{"compound": "KIO₃", "space_group": "#33", "method": "r2SCAN", "density [g/cm3]": 4.00, "cohesive energy [eV/atom]": 3.12, "experiment": "KIO3 (monoclinic): density 3.93 g/cm³ (305 K)"}